Cu7Ge3 (C2/m) by DFT-r2SCAN => redness minus yellowness (a* − b*) -5.6
Sc7Ga2Te2 (C2/m), wavelength: 633, thickness: 10 by DFT-PBEsol => redness minus yellowness (a* − b*) -2.9
Ti2Nb2C3 (C2/m) by DFT-r2SCAN => redness minus yellowness (a* − b*) -0.6
La3BiTe2 (P-3m1) by DFT-r2SCAN => redness minus yellowness (a* − b*) 6.2
Zr5In4Al (P4/m) by DFT-r2SCAN => redness minus yellowness (a* − b*) 2.6
Cu6AlGe (Pmm2) by DFT-r2SCAN => redness minus yellowness (a* − b*) 21.7
Y3Cu2Ga7 (Cmmm) by DFT-r2SCAN => redness minus yellowness (a* − b*) 0.8
Ti4TaC4 (I4/m) by DFT-r2SCAN => redness minus yellowness (a* − b*) -5.7
Mg3HfPt4 (Pmma) by DFT-r2SCAN => redness minus yellowness (a* − b*) -3.5